## GaN, Fe-on-Ga substitution complexed with a Si-on-Ga substitution, charge +1, spin 5/2, about C1 symmetry, nucleus: Ga with 4 N at 1.94 to 1.96 Å, 3.2 Å from the atom with the most spin
r²SCAN on HSE06 geometries results
remark: the isotropic part lacks core polarization; in a test radical the isotropic part was over 25% off the all-electron value
⁶⁹Ga isotropic hyperfine coupling: 6.92 MHz
Ga-69 dipolar hyperfine constant A_dip (A∥ = A_iso + 2A_dip): 1.11 MHz

## GaAs, Pd-on-Ga substitution, charge -1, spin 1, about C3v symmetry, nucleus: Ga with 4 As at 2.42 to 2.46 Å, 4.09 Å from the atom with the most spin, mean of 3 alike
PBEsol on HSE06 geometries results
remark: the ground state is unsure; sensitive to the k-mesh; rough, as it's sensitive to the k-mesh; the isotropic part lacks core polarization
⁶⁹Ga isotropic hyperfine coupling: -10.4 MHz
Ga-69 dipolar hyperfine constant A_dip (A∥ = A_iso + 2A_dip): 0.12 MHz